a learned potential, which relaxed it where DFT didn't gives TaBe2B2 (space group I4/mmm, No. 139) a V (MLIP-relaxed) of 8.50 Å³/atom, a formation energy E_f from a purely MLIP-based relaxation of -0.429 eV/atom and an energy above hull (E_hull) from relaxation with only a machine learning interatomic potential of 32 meV/atom.
HSE06 hybrid DFT predicts that NaBa4Bi3O12 (space group Im-3m, No. 229) has a calculated min. direct gap of 2.13 eV.
r2SCAN meta-GGA predicts that ThRh2Ge2 (space group I4/mmm) has a crystallographic density D_x of 10.69 g/cm^3, an energy above the convex hull of competing phases of 23 meV/atom, a cohesive energy E_c of 5.84 eV/atom and a N(E_F) of 0.64 per eV per atom.
r2SCAN+rVV10 gives PdGeO3 (space group Pmma, No. 51) a magnetic moment per atom of 0.00 Bohr magnetons per atom.